Computed values

| formula | system | method | remark | Gibbs energy ΔG of transition state 2 (transfer of hydrogen) relative to the infinitely separated reactants at 25 °C [kJ/mol] |
|---|---|---|---|---|
| the aqueous cleavage of the Ga-P bond of Ga(OH)2(H2O)-PH2 (a cluster model of GaP) by OH⁻ | 1 further explicit water, etchant at 1 mol/L, hydrolysis | LC-ωPBE-D3(BJ)/SMD//B3LYP-D4 | this method missed its lab check; in ωB97M-V/SMD it lies below a neighboring minimum, so is no barrier from that side; includes the metal's uptake of water; the metal may hold too few waters; with so few waters the separated reactants lie too high, so the etchant seems too reactive | 1.3 |